Simulation summary

bare TiN(100), reaction Mo(CO)6 → Mo(CO)5* + CO* at a full inhibitor layer of butanoic acid (bound by nPrCOOH → C4H7O2* + ½ H2; 5.6 per nm²), less one molecule per cell,, 1.78 nm² cell, gas at 10 Pa | transition-state theory on rev-vdW-DF2//r2SCAN+rVV10 (remark: not checked against measurements; a product has no bond to the surface, and might desorb; from a constrained structure, not a true saddle; the product can fall back, so it assumes a further step that takes 1 s; with estimated vibrations) | log10 of the site-normalised net rate (s⁻¹) at 150 °C, parallel reactions not considered: -26.9 | log10 of the site-normalised net rate (s⁻¹) at 250 °C, parallel reactions not considered: -24.8 | log10 of the site-normalised net rate (s⁻¹) at 350 °C, parallel reactions not considered: -23.4